La2Ni2In (space group P4/mbm), (101) surface, 5.2 Å film; PBE; DOS within ~0.2 eV of E<sub>F</sub>: 0.972 states/eV per atom
Ge<sub>2</sub>SiN<sub>4</sub> (space group I-42d), point defect In<sub>Ge</sub>, 1 in 8; PBEsol; total spin magnetic moment of the cell: 0.999 μB; largest atomic spin magnetic moment: 0.106 μB
hexagonal indium nitride(11-20) surface, 7.1 Å film; PBEsol; ionization potential: 5.4 eV
silica (SiO<sub>2</sub>) (space group C2), point defect N<sub>O</sub> (site 3 of 8), 6.25% N; PBE; calculated width of the largest electronic gap close to E<sub>F</sub>: 4.000 eV; calculated HOMO-LUMO gap: 0.925 eV; vs measured: undoped SiO2 (quartz, P3121): band gap = 9.0 eV (approximate)
ordered Rb<sub>0.5</sub>K<sub>0.5</sub>Tl<sub>2</sub>Bi (space group R-3m); PBEsol (remark: doubtful); C<sub>11</sub>: 38.26 GPa; C<sub>12</sub>: 25.79 GPa; C<sub>13</sub>: 20.86 GPa; C<sub>33</sub>: 43.44 GPa; C<sub>44</sub>: 2.16 GPa
GeSb<sub>2</sub>SeTe<sub>3</sub> (space group R3m), isolated sheet, 1 layer; LDA; formation energy per atom: -0.1 eV atom⁻¹
ordered K<sub>0.5</sub>Na<sub>2.5</sub>AuO (space group I4/mmm); PBEsol (remark: doubtful); static k value: 12
ZrTe2 (space group P-3m1), Br substituting for Te, under -0.75% of biaxial strain in the (0001) plane, 1 in 18; LDA (remark: doubtful: it includes the strain energy of another functional's geometry); substitutional energy: -1.3 eV
gallium germanium telluride (GaGeTe), point defect Vac<sub>Ge</sub><sup>0</sup> in a sheet, 24-atom cell; PBEsol (remark: doubtful); work function Φ: 4.8 eV
Mg4ZnO5 (space group C2/m), (100) surface, 17.2 Å film; PBEsol; ionization potential: 4.3 eV
ordered In<sub>0.75</sub>Ga<sub>0.25</sub>As (space group R3m), point defect Pb<sub>Ga</sub>, 1 in 4; r2SCAN; lattice parameter along the a axis: 4.292 Å; length of lattice vector c: 41.81 Å; mean distance between the dopant and its 4 nearest neighbours: 2.781 Å; atomic volume change ΔΩ/Ω<sub>0</sub>: 2.640 %
WPtS3Te (space group P3m1), In substituting for W, 1 in 4; rev-vdW-DF2; DOS within ~0.4 eV of E<sub>F</sub>: 0.677 states/eV per atom